First-principles data

[LC-ωPBE-D3(BJ)/SMD//B3LYP-D4] Si–C bond scission by water in the low-k SiOCH cluster model Si(OSiH3)2(OH)–CH3 under aqueous conditions, associative mechanism, in pure water, 3 extra water molecules treated explicitly (remark: this method missed its lab check): G_rel of the reactant complex (RC) at 25 °C, with the infinitely separated reactants set to zero = 16.2 kJ/mol, G(TS1) − ΣG(isolated reactants) at 25 °C (Si–O bond formation and 2 H transfers) = 110.1 kJ/mol, Gibbs free energy change for forming the intermediate adduct from the separated reactants at 25 °C = 110.7 kJ/mol, ΔG‡(TS2) with respect to the separated reactants for Si–C scission with H transfer at 25 °C = 205.6 kJ/mol, Gibbs free energy of the product complex relative to the separated reactants at 25 °C = -64.9 kJ/mol
[PBE0-D3(BJ)/SMD//B3LYP-D4] Si-Cl bond breaking in Si(OH)3-Cl (etchant: HF, solvent: water), with 3 extra water molecules treated explicitly, 1 mol L⁻¹ etchant, direct pathway involving no adduct (remark: this method missed its lab check): G_rel of the reactant complex (RC) at 25 °C, with the infinitely separated reactants set to zero = 12.7 kJ/mol, free energy of activation for Si–F bond formation with Si–Cl bond cleavage and 2 hydrogen transfers at 25 °C, measured from the isolated reactants = 49.0 kJ/mol, Gibbs free energy of the product complex relative to the separated reactants at 25 °C = -35.1 kJ/mol
[r2SCAN-D4/SMD//B3LYP-D4] aqueous cleavage of the Si-Si bond of SiF-Si under the dimer of a nine-atom cage cut from Si(100) and capped with H (a cluster model of silicon) by HF, associative pathway, 3 additional explicit waters, etchant concentration 1 mol/L (remark: this method missed its lab check): G_rel of the reactant complex (RC) at 25 °C, with the infinitely separated reactants set to zero = 30.7 kJ/mol, Gibbs free energy of the first transition state (Si-F bond formation and H transfer) relative to the separated reactants at 25 °C = 51.1 kJ/mol, Gibbs free energy change for forming the intermediate adduct from the separated reactants at 25 °C = 44.9 kJ/mol, G_TS2 − ΣG(isolated reactants) at 25 °C (cleavage of the Si–Si bond and transfer of H) = 82.2 kJ/mol, Gibbs free energy of the product complex relative to the separated reactants at 25 °C = -61.7 kJ/mol
[ωB97M-V/C-PCM//B3LYP-D4] hydrolytic cleavage of the silicon–nitrogen bond of the SiCN model compound Si(OH)3-N(CH3)2 facilitated by aqueous H3PO4, associative pathway, 3 additional explicit waters, etchant concentration 1 mol/L (remark: this method missed its lab check): G_rel of the reactant complex (RC) at 25 °C, with the infinitely separated reactants set to zero = -21.8 kJ/mol, relative Gibbs energy of TS1 (Si-O formation, 25 °C, separated reactants taken as zero) = -9.8 kJ/mol, ΔG of the first intermediate (adduct) vs. separated reactants at 25 °C = -5.0 kJ/mol, relative Gibbs energy of the adduct INT2 (25 °C, separated reactants as zero) = -12.1 kJ/mol, Gibbs free energy change from the isolated reactants to the third transition state (coupled Si-N cleavage and H transfer) at 25 °C = -1.5 kJ/mol, Gibbs free energy of the product complex relative to the separated reactants at 25 °C = -99.5 kJ/mol
[LC-ωPBE-D3(BJ)/SMD//B3LYP-D4] Ga-O bond breaking by HF(aq) plus H3O⁺(aq) in Ga2O3 modeled as a Ga(OH)F(H2O)-OGa(OH)2(H2O) cluster, 3 more waters included explicitly, 1 mol dm⁻³ etchant with its components already associated, metal first takes up the new ligand (remark: this method missed its lab check; includes the metal's uptake of water; the metal may hold too few waters; forms with a further bridge, which can be much lower, were left out): G_rel of the reactant complex (RC) at 25 °C, with the infinitely separated reactants set to zero = -32.2 kJ/mol, relative Gibbs energy of TS1 (Ga-F formation, 25 °C, separated reactants taken as zero) = -15.0 kJ/mol, Gibbs free energy of the intermediate (bond intact, new non-water ligand on the metal) relative to the separated reactants at 25 °C = -59.3 kJ/mol, ΔG(separated reactants → TS2) for Ga–O bond cleavage with transfer of hydrogen at 25 °C = -17.4 kJ/mol, Gibbs free energy of the product complex relative to the separated reactants at 25 °C = -36.1 kJ/mol
[r2SCAN-D4/SMD//B3LYP-D4] reaction of the OH⁻ anion with Si(OH)3–OSi(OH)3 (model compound for SiO2) that cleaves the Si–O linkage in water, 1 further explicit water, etchant at 1 mol/L, associative path (remark: this method missed its lab check; with so few waters the separated reactants lie too high, so the etchant seems too reactive): G_rel of the reactant complex (RC) at 25 °C, with the infinitely separated reactants set to zero = -61.3 kJ/mol, relative Gibbs energy of TS1 (Si-O formation, 25 °C, separated reactants taken as zero) = -6.9 kJ/mol, Gibbs free energy change for forming the intermediate adduct from the separated reactants at 25 °C = -34.0 kJ/mol, ΔG‡(TS2) with respect to the separated reactants for Si–O bond scission at 25 °C = -14.0 kJ/mol, Gibbs free energy of the product complex relative to the separated reactants at 25 °C = -48.1 kJ/mol
[ωB97M-V/C-PCM//B3LYP-D4] aqueous cleavage of the Si-O bond of Si-OH at a corner of the cage Si4O6, whose other corners bear H (a cluster model of SiO2) by H3PO4, associative pathway, 3 additional explicit waters, etchant concentration 1 mol/L (remark: this method missed its lab check): G_rel of the reactant complex (RC) at 25 °C, with the infinitely separated reactants set to zero = 15.0 kJ/mol, ΔG of the first intermediate (adduct) vs. separated reactants at 25 °C = 39.1 kJ/mol, ΔG(separated reactants → TS2) at 25 °C (H transfer) = 41.3 kJ/mol, relative Gibbs energy of the adduct INT2 (25 °C, separated reactants as zero) = 39.1 kJ/mol, Gibbs free energy of TS3 (Si-O bond cleavage) relative to the separated reactants at 25 °C = 48.9 kJ/mol, Gibbs free energy of the product complex relative to the separated reactants at 25 °C = 45.1 kJ/mol
[ωB97M-V/SMD//B3LYP-D4] Si nitride Si-N scission by HCl (Si(NH2)2F-NHSiH3 cluster, aqueous phase), 3 extra explicit H2O, [preassociated etchant] = 1 M, associative mechanism (remark: this method missed its lab check): G_rel of the reactant complex (RC) at 25 °C, with the infinitely separated reactants set to zero = -19.4 kJ/mol, relative Gibbs energy of TS1 (Si-O formation, 25 °C, separated reactants taken as zero) = 0.0 kJ/mol, ΔG of the first intermediate (adduct) vs. separated reactants at 25 °C = -32.6 kJ/mol, ΔG(separated reactants → TS2) at 25 °C (H transfer) = -1.0 kJ/mol, relative Gibbs energy of the adduct INT2 (25 °C, separated reactants as zero) = -25.4 kJ/mol, free energy of the H-transfer transition state TS3 relative to the isolated reactants at 25 °C = -20.6 kJ/mol
[ωB97M-V/SMD//B3LYP-D4] aqueous oxidation of the Si-Si bond of SiH2(OH)-SiH2BH3⁻ (a cluster model of boron-doped silicon) by peracetic acid, 3 more waters included explicitly, 1 mol dm⁻³ etchant, oxidation proceeds stepwise (remark: this method missed its lab check): G_rel of the reactant complex (RC) at 25 °C, with the infinitely separated reactants set to zero = 20.4 kJ/mol, relative Gibbs energy of TS1 (Si-O formation, 25 °C, separated reactants taken as zero) = 96.5 kJ/mol, Gibbs free energy change for forming the intermediate adduct from the separated reactants at 25 °C = 40.8 kJ/mol, Gibbs energy of the second transition state relative to the separated reactants (2 Si-O bonds form, Si-Si breaks and O-O breaks, 25 °C) = 91.2 kJ/mol, Gibbs free energy of the product complex relative to the separated reactants at 25 °C = -516.7 kJ/mol
[DLPNO-CCSD(T)/CBS//B3LYP-D4 plus ωB97M-V/SMD solvation] Si-O hydrolysis step in acidic wet etching of SiO2 (modeled by the SiF3-OSiH3 cluster) with aqueous H3O⁺, associative pathway, 3 additional explicit waters, etchant concentration 1 mol/L (remark: this method missed its lab check; probably too high, as the hydronium must stay beside the bond): G_rel of the reactant complex (RC) at 25 °C, with the infinitely separated reactants set to zero = 38.8 kJ/mol, Gibbs free energy of the first transition state (Si-O bond formation and H transfer) relative to the separated reactants at 25 °C = 67.0 kJ/mol, ΔG of the first intermediate (adduct) vs. separated reactants at 25 °C = 58.5 kJ/mol, ΔG(separated reactants → TS2) at 25 °C (H transfer) = 80.5 kJ/mol, relative Gibbs energy of the adduct INT2 (25 °C, separated reactants as zero) = 71.4 kJ/mol, free energy of the H-transfer transition state TS3 relative to the isolated reactants at 25 °C = 72.3 kJ/mol
[r2SCAN-D4/SMD//B3LYP-D4] cleavage of the Si–Br bond in SiH2(SiH3)–Br (a cluster model of halogen-etched silicon) by HF in aqueous solution, associative pathway, 3 additional explicit waters, etchant concentration 1 mol/L (remark: this method missed its lab check): G_rel of the reactant complex (RC) at 25 °C, with the infinitely separated reactants set to zero = 30.4 kJ/mol, Gibbs free energy change for forming the intermediate adduct from the separated reactants at 25 °C = 1.4 kJ/mol, Gibbs free energy of the product complex relative to the separated reactants at 25 °C = -20.7 kJ/mol
[PBE0-D3(BJ)/SMD//B3LYP-D4] bond-breaking attack by aqueous H2O2, whose O–O bond stays intact, on the Al–O bond of the Al-silicate model cluster Al(OH)2(H2O)–OSi(OH)3, 3 added explicit waters, c(etchant) = 1 mol/L, via initial addition of the new group to the metal (remark: this method missed its lab check; includes the metal's uptake of water; the metal may hold too few waters; forms with a further bridge, which can be much lower, were left out): G_rel of the reactant complex (RC) at 25 °C, with the infinitely separated reactants set to zero = -18.7 kJ/mol, relative Gibbs energy of TS1 (Al-O formation, 25 °C, separated reactants taken as zero) = -1.8 kJ/mol, ΔG(INT1) at 25 °C relative to separated reactants (scissile bond intact, incoming non-water ligand coordinated to the metal) = 1.1 kJ/mol, ΔG(separated reactants → TS2) at 25 °C (H transfer) = 4.6 kJ/mol, Gibbs free energy of the second intermediate (bond intact, new non-water ligand on the metal) relative to the separated reactants at 25 °C = 4.5 kJ/mol, free energy of the H-transfer transition state TS3 relative to the isolated reactants at 25 °C = 33.7 kJ/mol
[ωB97M-V/SMD//B3LYP-D4] Si cluster model Si(SiH3)3-H undergoing Si-H oxidation by H2SO5 in water, 1 mol dm⁻³ preassociated etchant, 3 further water molecules treated explicitly, oxidation in one elementary step (remark: this method missed its lab check): G_rel of the reactant complex (RC) at 25 °C, with the infinitely separated reactants set to zero = 36.9 kJ/mol, Gibbs free energy of the product complex relative to the separated reactants at 25 °C = -393.5 kJ/mol
[r2SCAN-D4/SMD//B3LYP-D4] wet-etch step in which HF2⁻(aq) cleaves the Zn-O bond of Zn(OH)(H2O)2-OSn(OH)3 (a cluster standing in for IGZO, ITO or another oxide of In, Ga, Zn or Sn), 3 added explicit waters, c(etchant) = 1 mol/L, via initial addition of the new group to the metal (remark: this method missed its lab check; includes the metal's uptake of water; the metal may hold too few waters; forms with a further bridge, which can be much lower, were left out): G_rel of the reactant complex (RC) at 25 °C, with the infinitely separated reactants set to zero = -107.3 kJ/mol, relative Gibbs energy of TS1 (Zn-F formation, 25 °C, separated reactants taken as zero) = -99.7 kJ/mol, ΔG(INT1) at 25 °C relative to separated reactants (scissile bond intact, incoming non-water ligand coordinated to the metal) = -127.5 kJ/mol, ΔG‡(TS2) with respect to the separated reactants for Zn–F bond formation at 25 °C = -111.1 kJ/mol, Gibbs free energy of the second intermediate (bond intact, new non-water ligand on the metal) relative to the separated reactants at 25 °C = -123.6 kJ/mol, Gibbs free energy of TS3 (Zn-O bond cleavage) relative to the separated reactants at 25 °C = -93.2 kJ/mol
[ωB97M-V/C-PCM//B3LYP-D4] hydrolytic cleavage of the Si-Si bond of Si(SiH3)F2-SiH3 in liquid water (cluster model for Si), associative mechanism, in pure water, 3 extra water molecules treated explicitly (remark: this method missed its lab check): G_rel of the reactant complex (RC) at 25 °C, with the infinitely separated reactants set to zero = 21.7 kJ/mol, G(TS1) − ΣG(isolated reactants) at 25 °C (Si–O bond formation and 2 H transfers) = 60.7 kJ/mol, ΔG of the first intermediate (adduct) vs. separated reactants at 25 °C = 41.8 kJ/mol, ΔG(separated reactants → TS2) for Si–Si bond cleavage at 25 °C = 94.1 kJ/mol, free energy of intermediate 2, with the bond cleaved and a new group on the centre, relative to the isolated reactants at 25 °C = 82.1 kJ/mol, Gibbs free energy of the product complex relative to the separated reactants at 25 °C = -103.6 kJ/mol
[LC-ωPBE-D3(BJ)/SMD//B3LYP-D4] Si(OH)3-SiH2OH + HO2⁻ reaction in water (Si–Si bond oxidation, silicon cluster model), 3 more waters included explicitly, 1 mol dm⁻³ etchant, oxidation proceeds stepwise (remark: this method missed its lab check): G_rel of the reactant complex (RC) at 25 °C, with the infinitely separated reactants set to zero = -10.3 kJ/mol, G(INT1) − G(separated reactants) at 25 °C with the bond intact = -3.0 kJ/mol, Gibbs energy of the second transition state relative to the separated reactants (Si-O forms and Si-O breaks, 25 °C) = 14.8 kJ/mol, relative Gibbs energy of the adduct INT2 (25 °C, separated reactants as zero) = 4.3 kJ/mol, Gibbs energy of the third transition state relative to the separated reactants (Si-O forms, Si-Si breaks, O-O breaks and H transfer, 25 °C) = 37.0 kJ/mol, Gibbs free energy of the product complex relative to the separated reactants at 25 °C = -588.1 kJ/mol
[LC-ωPBE-D3(BJ)/SMD//B3LYP-D4] aqueous cleavage of the Si-N bond of SiH2(NH2)-NHSiH3 (a cluster model of hydrogen-rich nitride or polysilazane) by F⁻, associative pathway, 3 additional explicit waters, etchant concentration 1 mol/L (remark: this method missed its lab check): G_rel of the reactant complex (RC) at 25 °C, with the infinitely separated reactants set to zero = 25.4 kJ/mol, relative Gibbs energy of TS1 (Si-F formation, 25 °C, separated reactants taken as zero) = 51.0 kJ/mol, ΔG of the first intermediate (adduct) vs. separated reactants at 25 °C = 40.6 kJ/mol, ΔG(separated reactants → TS2) at 25 °C (H transfer) = 49.8 kJ/mol, relative Gibbs energy of the adduct INT2 (25 °C, separated reactants as zero) = 33.2 kJ/mol, Gibbs free energy of TS3 (Si-O bond formation) relative to the separated reactants at 25 °C = 76.6 kJ/mol
[ωB97M-V/C-PCM//B3LYP-D4] the aqueous cleavage of the Al-O bond of AlF2(H2O)-OAl(OH)2(H2O) (a cluster model of Al2O3) by HF with H3O⁺, 3 further explicit waters, etchant at 1 mol/L, its parts already together, a path on which the metal first binds the new group (remark: this method missed its lab check; includes the metal's uptake of water; the metal may hold too few waters; forms with a further bridge, which can be much lower, were left out): G_rel of the reactant complex (RC) at 25 °C, with the infinitely separated reactants set to zero = -49.8 kJ/mol, relative Gibbs energy of TS1 (Al-F formation, 25 °C, separated reactants taken as zero) = -1.7 kJ/mol, Gibbs free energy of the intermediate (bond intact, new non-water ligand on the metal) relative to the separated reactants at 25 °C = -79.0 kJ/mol, ΔG‡(TS2) with respect to the separated reactants for Al–O bond scission at 25 °C = -40.7 kJ/mol, Gibbs free energy of the product complex relative to the separated reactants at 25 °C = -47.1 kJ/mol
[ωB97M-V/C-PCM//B3LYP-D4] the aqueous cleavage of the Si-O bond of Si(OSi(OH)3)2(OH)-OSi(OH)3 (a cluster model of SiO2) by F⁻, 3 further explicit waters, etchant at 1 mol/L, associative path (remark: this method missed its lab check): G_rel of the reactant complex (RC) at 25 °C, with the infinitely separated reactants set to zero = -12.7 kJ/mol, relative Gibbs energy of TS1 (Si-F formation, 25 °C, separated reactants taken as zero) = 26.8 kJ/mol, Gibbs free energy change for forming the intermediate adduct from the separated reactants at 25 °C = 15.2 kJ/mol, ΔG‡(TS2) with respect to the separated reactants for Si–O bond scission at 25 °C = 45.0 kJ/mol, Gibbs free energy of the product complex relative to the separated reactants at 25 °C = 13.3 kJ/mol
[ωB97M-V/C-PCM//B3LYP-D4] aqueous oxidation of the Si-H bond of Si(OSiH3)2(SiH3)-H (a cluster model of silicon's native oxide) by peracetic acid, 3 more waters included explicitly, 1 mol dm⁻³ etchant, oxidation proceeds stepwise (remark: this method missed its lab check): G_rel of the reactant complex (RC) at 25 °C, with the infinitely separated reactants set to zero = 35.9 kJ/mol, G(TS1) − ΣG(isolated reactants) at 25 °C (Si–O bond formation and 2 H transfers) = 83.9 kJ/mol, Gibbs free energy change for forming the intermediate adduct from the separated reactants at 25 °C = 73.7 kJ/mol, G_rel of TS2 (H–O formation + Si–H scission + O–O scission + H transfer, 25 °C, zero at isolated reactants) = 114.3 kJ/mol, Gibbs free energy of the product complex relative to the separated reactants at 25 °C = -430.5 kJ/mol
[LC-ωPBE-D3(BJ)/SMD//B3LYP-D4] the aqueous cleavage of the In-N bond of [In(OH)3-NH2]⁻ (a cluster model of InN in an alkali) by acid hydrolysis with H3O⁺, 3 further explicit waters, etchant at 1 mol/L, hydrolysis (remark: this method missed its lab check; includes the metal's uptake of water; the metal may hold too few waters): G_rel of the reactant complex (RC) at 25 °C, with the infinitely separated reactants set to zero = -113.5 kJ/mol, relative Gibbs free energy of the In–N cleavage TS at 25 °C (separated reactants = 0) = -69.0 kJ/mol, Gibbs free energy of the product complex relative to the separated reactants at 25 °C = -98.0 kJ/mol
[r2SCAN-D4/SMD//B3LYP-D4] splitting of the Si-H bond of the SiGe model compound Si(GeH3)(SiH3)(OH)-H by the F⁻ anion in water, associative pathway, 3 additional explicit waters, etchant concentration 1 mol/L (remark: this method missed its lab check): G_rel of the reactant complex (RC) at 25 °C, with the infinitely separated reactants set to zero = 15.5 kJ/mol, relative Gibbs energy of TS1 (Si-F formation, 25 °C, separated reactants taken as zero) = 36.9 kJ/mol, ΔG of the first intermediate (adduct) vs. separated reactants at 25 °C = 23.0 kJ/mol, free energy of intermediate 2, with the bond cleaved and a new group on the centre, relative to the isolated reactants at 25 °C = 69.3 kJ/mol, TS3 Gibbs energy vs. free reactants (2 H transfers, 25 °C) = 63.5 kJ/mol, Gibbs free energy of the product complex relative to the separated reactants at 25 °C = -49.7 kJ/mol
[r2SCAN-D4/SMD//B3LYP-D4] attack of HF in water that breaks the Ge-Ge bond of Ge(SiH3)2(OH)-GeH3 (a model cluster for SiGe), with 3 extra water molecules treated explicitly, 1 mol L⁻¹ etchant, direct pathway involving no adduct (remark: this method missed its lab check): G_rel of the reactant complex (RC) at 25 °C, with the infinitely separated reactants set to zero = 14.6 kJ/mol, ΔG‡ relative to separated reactants (Ge-F forming, Ge-Ge breaking, 4 H transfers, 25 °C) = 131.8 kJ/mol, Gibbs free energy of the product complex relative to the separated reactants at 25 °C = 13.3 kJ/mol
[ωB97M-V/C-PCM//B3LYP-D4] the aqueous oxidation of the In-P bond of In(OH)2(H2O)-PH2 (a cluster model of InP) by Br2, 3 further explicit waters, etchant at 1 mol/L (remark: this method missed its lab check; includes the metal's uptake of water; the metal may hold too few waters): G_rel of the reactant complex (RC) at 25 °C, with the infinitely separated reactants set to zero = -2.2 kJ/mol, Gibbs free energy of the product complex relative to the separated reactants at 25 °C = -317.6 kJ/mol
[PBE0-D3(BJ)/SMD//B3LYP-D4] Ge-O hydrolysis step in acidic wet etching of GeO2 (modeled by the Ge(OH)F2-OGe(OH)3 cluster) with aqueous H3O⁺, associative pathway, 3 additional explicit waters, etchant concentration 1 mol/L (remark: this method missed its lab check; probably too high, as the hydronium must stay beside the bond): G_rel of the reactant complex (RC) at 25 °C, with the infinitely separated reactants set to zero = 22.1 kJ/mol, relative Gibbs energy of TS1 (Ge-O formation, 25 °C, separated reactants taken as zero) = 41.0 kJ/mol, ΔG of the first intermediate (adduct) vs. separated reactants at 25 °C = 18.9 kJ/mol, ΔG‡(TS2) with respect to the separated reactants for Ge–O bond formation at 25 °C = 57.7 kJ/mol, relative Gibbs energy of the adduct INT2 (25 °C, separated reactants as zero) = 20.6 kJ/mol, G(INT3, adduct) − G(separated reactants) at 25 °C = 27.4 kJ/mol
[PBE0-D3(BJ)/SMD//B3LYP-D4] aqueous Si-Si bond oxidation by H2O2 with added HF in the Si(SiH3)(OH)2-SiH3 cluster used to model silicon, 3 additional explicit water molecules, 1 M preassociated etchant, stepwise oxidation (remark: this method missed its lab check): G_rel of the reactant complex (RC) at 25 °C, with the infinitely separated reactants set to zero = 9.1 kJ/mol, Gibbs free energy of the first transition state (Si-O bond formation and H transfer) relative to the separated reactants at 25 °C = 70.6 kJ/mol, Gibbs free energy change for forming the intermediate adduct from the separated reactants at 25 °C = 65.6 kJ/mol, ΔG‡ of TS2 measured from the separated reactants at 25 °C (Si–O formation with Si–Si and O–O scission and 2 H transfers) = 74.0 kJ/mol, Gibbs free energy of the product complex relative to the separated reactants at 25 °C = -518.3 kJ/mol
[r2SCAN-D4/SMD//B3LYP-D4] Ge-Si bond breaking by HF(aq) plus H3O⁺(aq) in SiGe modeled as a GeH2(SiH3)-SiH3 cluster, 3 additional explicit water molecules, 1 M preassociated etchant, direct pathway without adduct formation (remark: this method missed its lab check): G_rel of the reactant complex (RC) at 25 °C, with the infinitely separated reactants set to zero = 32.3 kJ/mol, Gibbs free energy of the first transition state (Ge–F formation, Ge–Si cleavage and H transfer) relative to the separated reactants at 25 °C = 243.1 kJ/mol, Gibbs free energy change from the separated reactants to the bond-cleaved intermediate bearing a new group on the central atom at 25 °C = 242.4 kJ/mol, ΔG(separated reactants → TS2) at 25 °C (H transfer) = 244.3 kJ/mol, Gibbs free energy of the product complex relative to the separated reactants at 25 °C = 26.2 kJ/mol
[DLPNO-CCSD(T)/CBS//B3LYP-D4 plus ωB97M-V/SMD solvation] the aqueous cleavage of the Si-N bond of Si(NH2)3-N(SiH3)2 (a cluster model of silicon nitride) by HF2⁻, 3 further explicit waters, etchant at 1 mol/L, associative path (remark: this method missed its lab check): G_rel of the reactant complex (RC) at 25 °C, with the infinitely separated reactants set to zero = 30.6 kJ/mol, relative Gibbs energy of TS1 (Si-F formation, 25 °C, separated reactants taken as zero) = 46.9 kJ/mol, Gibbs free energy change for forming the intermediate adduct from the separated reactants at 25 °C = -7.7 kJ/mol, ΔG(separated reactants → TS2) for Si–N bond cleavage with transfer of hydrogen at 25 °C = 80.1 kJ/mol, Gibbs free energy of the product complex relative to the separated reactants at 25 °C = -30.3 kJ/mol
[r2SCAN-D4/SMD//B3LYP-D4] hydrolytic cleavage of the silicon–carbon bond in Si(OH)3-CH2CH2SiH3 (a molecular model for SiC or SiCO) by liquid water, microsolvated by 3 additional waters, in pure water, direct adduct-free channel (remark: this method missed its lab check): G_rel of the reactant complex (RC) at 25 °C, with the infinitely separated reactants set to zero = 10.8 kJ/mol, Gibbs energy of the transition state relative to the separated reactants (Si-O forms, Si-C breaks and 4 H transfers, 25 °C) = 181.5 kJ/mol, Gibbs free energy of the product complex relative to the separated reactants at 25 °C = -84.8 kJ/mol
[ωB97M-V/SMD//B3LYP-D4] the aqueous cleavage of the Si-O bond of Si(OSiH3)2(CH3)-OSiH3 (a cluster model of a low-k organosilicate) by water (helped by HF), 3 further explicit waters, etchant at 1 mol/L, direct path with no adduct (remark: this method missed its lab check): G_rel of the reactant complex (RC) at 25 °C, with the infinitely separated reactants set to zero = 33.5 kJ/mol, free-energy barrier from the separated reactants for forming one Si–O bond and cleaving another Si–O bond with 5 hydrogen transfers at 25 °C = 105.0 kJ/mol, Gibbs free energy of the product complex relative to the separated reactants at 25 °C = 41.7 kJ/mol
[PBE0-D3(BJ)/SMD//B3LYP-D4] the aqueous cleavage of the Si-N bond of Si(NHSiH3)(OSiH3)(OH)-NHSiH3 (a cluster model of silicon oxynitride) by HF2⁻, 3 further explicit waters, etchant at 1 mol/L, associative path (remark: this method missed its lab check): G_rel of the reactant complex (RC) at 25 °C, with the infinitely separated reactants set to zero = 16.9 kJ/mol, relative Gibbs energy of TS1 (Si-F formation, 25 °C, separated reactants taken as zero) = 50.1 kJ/mol, ΔG of the first intermediate (adduct) vs. separated reactants at 25 °C = 28.5 kJ/mol, Gibbs energy ΔG at 25 °C of transition state 2 (2 hydrogen transfers) referenced to infinitely separated reactants = 40.8 kJ/mol, relative Gibbs energy of the adduct INT2 (25 °C, separated reactants as zero) = 13.3 kJ/mol, G(INT3, adduct) − G(separated reactants) at 25 °C = 14.1 kJ/mol
[LC-ωPBE-D3(BJ)/SMD//B3LYP-D4] the aqueous cleavage of the Si-O bond of Si(OH)3-OSiH3 (a cluster model of SiO2) by OH⁻, no further explicit waters, etchant at 1 mol/L, associative path (remark: this method missed its lab check; with so few waters the separated reactants lie too high, so the etchant seems too reactive): G_rel of the reactant complex (RC) at 25 °C, with the infinitely separated reactants set to zero = -50.6 kJ/mol, relative Gibbs energy of TS1 (Si-O formation, 25 °C, separated reactants taken as zero) = 7.1 kJ/mol, Gibbs free energy change for forming the intermediate adduct from the separated reactants at 25 °C = -41.5 kJ/mol, ΔG‡(TS2) with respect to the separated reactants for Si–O bond scission at 25 °C = -16.7 kJ/mol, Gibbs free energy of the product complex relative to the separated reactants at 25 °C = -46.0 kJ/mol